DFT results

Calculations on interstitial H near the interface of nitrided SiO2 on 4H-SiC(11-20) (6.8 Å into the 4H-SiC from interface 2, bonded to 1 C at charge +1, bonded to 4 Si at charge -1) with HSE06 (remark: one site in one model; a metastable level; this method missed its lab check; includes rebonding) yield a vertical level above valence band of 4H-SiC (charge 0 to -1) of 2.03 eV, a relaxation energy after the vertical transition (charge 0 to -1) of 0.81 eV, a vertical level above valence band of 4H-SiC (charge -1 to 0) of 0.57 eV, a relaxation energy after the vertical transition (charge -1 to 0) of 0.65 eV and a mass-weighted displacement ΔQ between the charge states (0/-1) of 4.1 amu^½ Å.

Calculations on the oxidative addition reaction Ir(CH2CHCH2)(CO)2 + SiH2Cl2 → Ir(CH2CHCH2)(SiH2Cl)Cl(CO)2 in the gas phase with transition-state theory with Eckart tunneling on ωB97M-V//ωB97X-D3(BJ) (remark: this method missed its lab check on rates; may be far slower at low pressure) yield a log10 of the reaction probability per collision (100 °C, high-pressure limit) of -14.7, a log10 of the reaction probability per collision (200 °C, high-pressure limit) of -12.9, a log10 of the reaction probability per collision (300 °C, high-pressure limit) of -11.7 and a log10 of the reaction probability per collision (400 °C, high-pressure limit) of -10.9.

With HSE06 ΔSCF, we obtain for an O atom (bonded to 3 Al at 1.73 to 1.89 Å; 2.9 Å from the defect's centre; 3.2 Å into the amorphous Al2O3 from the interface) at an O vacancy with added N (charge -1; 5.3 Å into the amorphous Al2O3 from the interface) in a stack of a-Al2O3/a-In3GaZn2O8 stack (remark: atoms' shifts narrowly missed their lab check; one small model of the interface) a core-level O 1s binding-energy shift (relative to the same atom without the defect) of -0.46 eV.

With r²SCAN+rVV10, we obtain for a surface Ru atom (bonded to 9 Ru, and to C of the adsorbate; 1.2 Å below the adsorbate-free surface's top heavy atom) beside intact adsorbed hexafluorobutadiene on Ru(0001)-(2×2) with 0.25 ML of O in hcp sites (at a coverage of 0.99/nm²) (remark: at best metastable, as a reacted form is lower; a bond of the surface opens) a shortest bond length Ru-Ru of 2.57 Å, a longest bond length Ru-Ru of 2.74 Å and a bond length Ru-C (to the adsorbate) of 2.10 Å.